{"formula": "BiHgNaS4", "sg": "I-4", "xc": "DFT (PBEsol)", "mean electron effective mass [m_e]": 0.37}